According to phonons alone in r²SCAN, at 300 K, rock-salt YAs has a mean free path of electrons at 300 K in r2SCAN of 30.5 nm.
According to phonons alone in r²SCAN, at 300 K, CuSr (No. 194) has a mean free path of electrons at 300 K in r2SCAN of 18.2 nm.
At the phonons alone in r²SCAN, at 300 K level, NaSn5 (P-421m) shows a mean free path of electrons at 300 K in r2SCAN of 11.9 nm.
According to phonons alone in r²SCAN, at 300 K, InPd5Se (No. 123) has a mean free path of electrons at 300 K in r2SCAN of 7.9 nm.
According to phonons alone in r²SCAN, at 300 K, Pt2PdY (No. 123) has a mean free path of electrons at 300 K in r2SCAN of 13.0 nm.
According to phonons alone in r²SCAN, at 300 K, Ag2MgLi (No. 225) has a mean free path of electrons at 300 K in r2SCAN of 15.6 nm.
According to phonons alone in r²SCAN, at 300 K, AlTi4PN2 (No. 187) has a mean free path of electrons at 300 K in r2SCAN of 9.7 nm.
According to phonons alone in r²SCAN, at 300 K, SnAlCu6 (No. 25) has a mean free path of electrons at 300 K in r2SCAN of 16.3 nm.
According to phonons alone in r²SCAN, at 300 K, CdHgMgY (No. 216) has a mean free path of electrons at 300 K in r2SCAN of 13.1 nm.
According to phonons alone in r²SCAN, at 300 K, Cu3Au-type InMg3 has a mean free path of electrons at 300 K in r2SCAN of 16.6 nm.
According to phonons alone in r²SCAN, at 300 K, In2Ni3Mg (No. 191) has a mean free path of electrons at 300 K in r2SCAN of 11.3 nm.
At the phonons alone in r²SCAN, at 300 K level, MgPd2In (Fm-3m) shows a mean free path of electrons at 300 K in r2SCAN of 16.1 nm.